Simulation summary

alumina (Al2O3) in R-3, #148 / AM05 / calculated minimum vertical band gap 5.944 eV; vs measured: Al2O3 (α (corundum), R-3c): band gap 9.0 eV (approximate value)
SnSi7 in Pm, -1.5% biaxial strain in the (001) plane, other dimensions held / HSE06@PBE / calculated minimum vertical band gap 0.745 eV